- rhombohedral Al4C3 in R-3m, #166: RS-DDH computed direct gap Eg,dir 2.882 eV
- CuLiAuPSe4 in I-4, #82: HSEsol conduction-band effective mass 0.16 m_e
- WTaSe3Te in P3m1, #156, +3% biaxial strain in the (0001) plane, other dimensions held: rev-vdW-DF2 computed bandgap 0.0 eV
- intermetallic Ti2WAl3 in P2/m, #10: AM05 average volume per atom 15 A^3/atom
- Ba2BiNbO6 (barium bismuth niobium oxide) in C2/m, #12, +1.6% uniaxial strain along [001], other dimensions held: DFT (PBEsol) lowest Γ-point phonon frequency excluding acoustic modes (imaginary reported as negative) 48.48 1/cm, average high-frequency dielectric constant 6.074, direction-averaged n(0) 2.465
- intermetallic YAlSn in P-6m2, #187: vdW-DF3-opt1 electronic DOS in a window of about ±0.2 eV centered on the Fermi energy 0.203 states/eV per atom, ⟨vF⟩ 4.431 10⁵ m/s
- ZrCr2SiC4 in P3m1: MACE-MPA-0 (machine-learned potential) lowest Γ-point phonon frequency excluding acoustic modes (imaginary reported as negative) 99.65 1/cm
- intermetallic VPt2Ni2 in C2/m, #12: DFT (PBEsol) (remark: without LO-TO splitting) maximum zone-center phonon frequency (no LO-TO splitting) 245 1/cm
- RhPb2 in I4/mcm: HISS computed bandgap 0.0 eV; vs measured: band gap 0 eV (C16, a metal, no gap)
- Ca3Sc2O6 in I4/mmm, at 6 GPa: r2SCAN meta-GGA computed bandgap 3.5 eV
- RbLi2ScSb2 (rubidium lithium scandium antimonide) in P-3m1, #164: DFT-LDA average volume per atom 25 A^3/atom
- MgCd3Te4 in P3m1: TM average volume per atom 34 A^3/atom
- intermetallic TiW2Sn in Ama2, #40: DFT (PBEsol) formation enthalpy 0.0 eV per atom
- Cd2Na2SSe2 in C2/m, #12: r2SCAN meta-GGA lowest Γ-point phonon frequency excluding acoustic modes (imaginary reported as negative) 53.67 1/cm, average high-frequency dielectric constant 4.868, direction-averaged n(0) 2.206
- Rh4NiAu in P4/mmm: DFT (PBEsol) average volume per atom 14 A^3/atom
- intermetallic TiV2Mo in Fm-3m, #225: DFT (PBEsol) (remark: doubtful) ρ(300 K) 30 μΩ cm